First-principles data

Formula; Space group; System; measured; Theory; Result
CoGe4; P3121; on the lattice of RuGe4; -; WC; DOS near EF (about ±0.4 eV) 0.302 states/eV per atom
HfZrSbAs; P-3m1; -; -; HSE06; DOS near EF (about ±0.4 eV) 0.230 states/eV per atom
CrBi₃Se₆S₂; C2/m; with the lattice vectors of CrSb₃Se₆S₂; -; mBEEF; "DOS near EF (about ±0.4 eV) 0.469 states/eV per atom; spin polarisation in the vicinity of the Fermi level 11.87 %; maximum local spin moment 2.867 Bohr magnetons"
WPO₄F; C2/c; biaxial ε∥ = -1%, (001) plane; -; r2SCAN; "DOS near EF (about ±0.4 eV) 0.668 states/eV per atom; E_strained − E_unstrained 1.279 meV atom⁻¹; direction-averaged in-plane stress σip (positive for tension) -1.249 GPa"
Sc₆CoNi; Pmmm; -; -; r2SCAN; "DOS near EF (about ±0.4 eV) 0.822 states/eV per atom; spin polarisation in the vicinity of the Fermi level 35.04 %; maximum local spin moment 1.285 Bohr magnetons"
V₆AlSn; R3̄; -; -; HSE06; DOS near EF (about ±0.4 eV) 1.077 states/eV per atom
bcc Fe; Im-3m; spins parallel; Fe (α, Im-3m): ordered moment 2.175 μB (for Fe, 300 K, spin moment); PBEsol; "DOS near EF (about ±0.4 eV) 0.942 states/eV per atom; spin polarisation in the vicinity of the Fermi level 36.23 %; maximum local spin moment 2.107 Bohr magnetons"
UWB₄; Cmmm; -; -; AM05+SOC; "DOS near EF (about ±0.4 eV) 0.801 states/eV per atom; maximum on-site orbital magnetic moment (absolute value) 0.100 Bohr magnetons"